1. La₂Be₃₁Si₂ [P6̄, hexagonal]: r2SCAN (remark: the magnetic order is undecided) maximum atomic magnetic moment μ_max 0.14 μ_B, magnetization 0.04 T, magnitude of the spin polarization at the Fermi level 3 %
2. Co₂WN₃ [Cmc2₁, orthorhombic]: r2SCAN maximum atomic magnetic moment μ_max 2.00 μ_B, magnetization 0.35 T, magnitude of the spin polarization at the Fermi level 9 %, lowest energy among non-FM spin configurations, referenced to FM -29 meV per magnetic atom
3. FeRu2Bi [Fm-3m]: r2SCAN maximum atomic magnetic moment μ_max 3.42 μ_B, magnetization 0.89 T, magnitude of the spin polarization at the Fermi level 18 %, lowest energy among non-FM spin configurations, referenced to FM 143 meV per magnetic atom
4. gamma-NaV₂O₅: r2SCAN maximum atomic magnetic moment μ_max 0.43 μ_B, magnetization 0.00 T, lowest energy among non-FM spin configurations, referenced to FM -1 meV per magnetic atom